a film of rhombohedral InSe (0001) on SiO2 (001) (P41212) was studied in r2SCAN+rVV10, where its minimum interfacial distance equals 2.07 Å and its dipole potential step across the interface equals -2.00 eV.
the SiGe (Ge content 78.125%)/SiGe (Ge content 90.625%) heterojunction, (001) orientation, at the in-plane lattice constant of Si0.1875Ge0.8125 was studied in HSE06 + SOC, where its conduction-band offset (Si0.09375Ge0.90625 minus Si0.21875Ge0.78125) equals 0.00929 eV, its valence-band offset (Si0.21875Ge0.78125 minus Si0.09375Ge0.90625) equals -0.119 eV, its theoretical band gap of Si0.21875Ge0.78125 equals 0.918 eV and its theoretical band gap of Si0.09375Ge0.90625 equals 0.808 eV.
a film of SrNbO3 (100) on UO3 (110), lattice match 2 was studied in r2SCAN+rVV10 (remark: this method failed a lab check: work of separation), where its work of separation equals 2.93 J m-2.
an YAlO3 (001)/BaF2 (110) junction was studied in r2SCAN+rVV10 with HSE06 band edges, where its valence-band offset (YAlO3 minus BaF2) equals 3.26 eV and its conduction-band offset (YAlO3 minus BaF2) equals 1.78 eV.
a film of PtO2 (010) on GdAlO3 (001) was studied in r2SCAN+rVV10, where its work of separation equals 3.34 J m-2, its minimum interfacial distance equals 1.87 Å and its dipole potential step across the interface equals 2.69 eV.
Bi2O2Se (112) covered by Re (10-10) was studied in r2SCAN+rVV10 with HSE06 band edges (remark: this method failed a lab check: a barrier's change between two metals on one substrate), where its electron barrier height equals -0.494 eV and its hole barrier height equals 1.44 eV.
Within r2SCAN+rVV10, a film of Pt (111) on Ni2Si (001) is found to have a work of separation of 4.59 J m-2, a minimum interfacial distance of 2.31 Å and a work function of Pt minus that of Ni2Si of 0.829 eV.
Pm-3m Ca3SnO(110) on Fm-3m Rb2O(110) was studied in r2SCAN+rVV10, where its work of separation equals 1.11 J m-2, its minimum interfacial distance equals 2.20 Å and its dipole potential step across the interface equals 1.89 eV.